Computed values

| Crystal | Symmetry | Case | Functional | Calculated bandgap energy [eV] |
|---|---|---|---|---|
| Cu2GaScO4 | P-3m1 | - | hybrid DFT (HSE06) | 2.52 |
| Hf2NbSb (hafnium niobium antimonide) | Ama2 | - | v2-sregTM | 0.00 |
| PdCr2Te4 (palladium chromium telluride) | C2/m | in the unit cell of PdTi2Te4 | PBEsol+DMFT | 0.00 |
| Ge2SeTe | P21/m | - | rSCAN | 0.34 |
| intermetallic Sr2IrAl2 | C2/m | in the unit cell of Sr2IrGa2 | DFT (PBEsol) | 0.00 |
| Sc5GaTe4 (scandium gallium telluride) | I4/m | under an applied pressure of 1 GPa | DFT (PBEsol) | 0.00 |
| Mg2Cd4Se2S3Te | Cm | shear strain of +3.6% between the [100] and [010] directions | hybrid DFT (HSE06) | 1.80 |
| Fe4Co4SiGe3 | Cc | - | hybrid DFT (HSE06) | 0.00 |
| NaLaIn2I6 | R3 | -4.5% uniaxial strain along [0001] | DFT (r2SCAN) | 2.89 |
| intermetallic FeCo4Ni | P6/mmm | - | hybrid DFT (HSE06) | 0.00 |
| Ga3AlPSb3 | Pmm2 | - | DFT (r2SCAN) | 0.44 |
| intermetallic Ag2Cd3Sn | C2/m | in the unit cell of Ag2In3Sn | optB88-vdW | 0.00 |
| WTeO6 | R-3 | - | SCAN | 2.33 |
| Ta2Si5C4Ge3 | R3m | under an applied pressure of 1 GPa | DFT (PBEsol) | 0.00 |
| Cd3Be2Te5 (cadmium beryllium telluride) | Imm2 | - | TASK | 2.61 |
| intermetallic Co4IrAl5 | P4/mmm | - | DFT-LDA | 0.00 |
| intermetallic NiRuCu3 | Imm2 | shear strain of +2.25% between the [010] and [100] directions | DFT (r2SCAN) | 0.00 |
| B7NP6 | R3m | - | hybrid DFT (HSE06) | 1.72 |
| Li2ZnTi3O8 | P213 | -1.6% biaxial strain in the (001) plane | r²SCAN50 | 8.43 |
| intermetallic Cr2NiAu | P4/mmm | - | hybrid DFT (HSE06) | 0.00 |
| Cu4S3 | I41/amd | - | DFT (r2SCAN) | 0.00 |
| molybdenum(VI) fluoride | Pnma | +1.5% [001] uniaxial strain | evGW0@r²SCAN | 8.21 |
| C7H9NO2S | P1 | +1.5% (100) biaxial strain, out-of-plane dimension fixed | HSE06+D3(BJ) | 5.17 |
| intermetallic FePt2Ni | P4/mmm | - | hybrid DFT (HSE06) | 0.00 |